Calculated properties

We ran r²SCAN on Co₂NbSn [Fm3̄m, No. 225] and found that its plasma frequency is 3.26 eV, its RMS Fermi velocity is 4.18 ×10⁵ m/s, its bulk resistivity × electron mean free path is 20.3 ×10⁻¹⁶ Ω m² and its current spin polarization is 96 %. When La₂RhN₃ [Immm, No. 71] is calculated with r²SCAN, the plasma frequency is 3.77 eV, the RMS Fermi velocity is 4.78 ×10⁵ m/s, the bulk resistivity × electron mean free path is 19.3 ×10⁻¹⁶ Ω m², the lowest plasma frequency ωp is 1.15 eV, the largest intraband plasma frequency is 6.27 eV and the resistivity–mean free path product along the best axis is 7.59 ×10⁻¹⁶ Ω m².